{"formula": "Nb4Pt", "sg": "C2/m", "xc": "SG4", "heat of formation [eV per atom]": -0.24}
{"formula": "AlCu2Ga3O8", "sg": "R-3m, no. 166", "xc": "HSE06 hybrid DFT", "heat of formation [eV per atom]": -1.76}
{"formula": "GeMo2Si3", "sg": "Amm2, no. 38", "xc": "MS-PBEl", "heat of formation [eV per atom]": -0.37}
{"formula": "Cu2Pt3W", "sg": "P4/mmm, no. 123", "xc": "EAM (force field)", "remark": "doubtful: it relaxed to a cell whose proportions differ from the given one's by over 8%; without LO-TO splitting", "highest phonon wavenumber at q = 0 (without LO–TO splitting) [cm⁻¹]": 221}
{"formula": "Au2Pt", "sg": "Immm, no. 71", "xc": "HISS", "volume per atom [Å3/atom]": 16.6}
{"formula": "Al2MnSi", "sg": "P63/mmc, no. 194", "xc": "r2SCAN meta-GGA", "heat of formation [eV per atom]": -0.20}
{"formula": "HfLiRhSn", "sg": "F-43m, no. 216", "xc": "DFT (PBEsol)", "elastic tensor component C44 [GPa]": 100.0, "isotropic Poisson ratio (VRH)": 0.275, "longitudinal sound speed in the polycrystalline material [km/s]": 4.816, "polycrystalline shear wave velocity [km/s]": 2.681, "θ_D^el [K]": 351.2}
{"formula": "In4Sr3", "sg": "Immm, no. 71", "xc": "r2SCAN meta-GGA", "density of electronic states g(E) within roughly 0.2 eV on either side of the Fermi level [states/eV per atom]": 0.453}